First-principles data

the aqueous [Hf(C6H4NO2)(OH)3(H2O)2] complex (capped octahedral, singlet, ligand bound by 1 carboxyl O and 1 ring N; ligand, in any protonation state: picolinate) was studied in ωB97M-V/SMD//B3LYP-D4 with 12 explicit outer waters, where its total intrinsic atomic orbital charge on the outer waters equals -0.14 e.
aqueous [Mg(C5H7O2)(OH)(H2O)3] (octahedral, singlet, ligand bound by 2 carbonyl O; ligand, in any protonation state: acetylacetonate) was studied in ωB97M-V/SMD//B3LYP-D4 with 12 explicit outer waters, where its total intrinsic atomic orbital charge on the outer waters equals -0.13 e.